Formula & Symmetry & System & Functional & Remark & Result \\
\hline
Nb3W4Mo & Cmm2 & under biaxial strain of -2% in the (001) plane & LAK & - & density of states N(E) averaged over approximately EF ± 0.2 eV 0.565 states/eV per atom \\
SrBiNO2 & I4/mcm & pressurized to 7.5 GPa & GGA-PBEsol & doubtful & density of states N(E) averaged over approximately EF ± 0.2 eV 0.296 states/eV per atom \\
IrFe3 & Cmmm & at 4 GPa & LAK & - & density of states N(E) averaged over approximately EF ± 0.2 eV 0.493 states/eV per atom; Fermi velocity averaged over the Fermi surface 4.941 10⁵ m/s; spin polarization ratio near the Fermi energy -45.24 %; largest atomic spin magnetic moment 3.017 μ_B \\
NbWO4 & I-4m2 & +2.4% biaxial strain in the (001) plane, other dimensions held & MS2 & - & density of states N(E) averaged over approximately EF ± 0.2 eV 0.269 states/eV per atom \\
simple cubic antimony & - & - & BLYP & - & density of states N(E) averaged over approximately EF ± 0.2 eV 0.566 states/eV per atom; Fermi velocity averaged over the Fermi surface 14.64 10⁵ m/s \\
B4N2AsP & P1 & - & GFN1-xTB (tight binding) & - & density of states N(E) averaged over approximately EF ± 0.2 eV 0.212 states/eV per atom \\
iridium monosilicide & Pm-3m & at the lattice parameters of CoSi & WC & - & density of states N(E) averaged over approximately EF ± 0.2 eV 0.897 states/eV per atom \\
Rh2NiCu2Al5 & C2/m & uniaxially strained by -0.8% along [010] & RPBE & - & density of states N(E) averaged over approximately EF ± 0.2 eV 0.331 states/eV per atom; strain energy 0.564 meV/atom; stress along the uniaxial loading direction (positive for tension) -1.609 GPa \\